Simulation summary

r2SCAN+rVV10 gives the reaction MoCl5 → MoCl4* + Cl* at a full inhibitor layer of butylamine (bound by BuNH2 → C4H10N* + ½ H2; 5.9 per nm²), less one molecule per cell, on clean Mo(110) (lateral cell area: 1.54 nm²) a reacting Mo-Cl distance at the transition state (shorter of two) of 3.23 Å, a reacting Mo-Cl distance at the transition state (longer of two) of 3.48 Å and a reacting Mo-Mo distance at the transition state of 2.94 Å.
r2SCAN+rVV10 predicts that the reaction MoOCl4 → MoOCl3* + Cl* at a full inhibitor layer of pyridine (bound by pyridine → C5H4N* + ½ H2; 4.5 per nm²) on pristine (100) surface of TiN (lateral cell area: 1.78 nm²) (remark: its electronic state is in doubt) has a reacting Mo-Cl distance at the transition state of 3.11 Å and a reacting Cl-Ti distance at the transition state of 2.62 Å.
r2SCAN+rVV10 gives the reaction MoCl5 → MoCl4* + Cl* at a full inhibitor layer of trimethylamine (bound by NMe3 → C3H8N* + ½ H2; 3.4 per nm²), less one molecule per cell, on bare W(110) (1.48 nm² cell) (remark: an unconfirmed saddle) a reacting Mo-Cl distance at the transition state of 3.15 Å, a reacting Mo-W distance at the transition state of 2.60 Å and a reacting Cl-W distance at the transition state of 2.67 Å.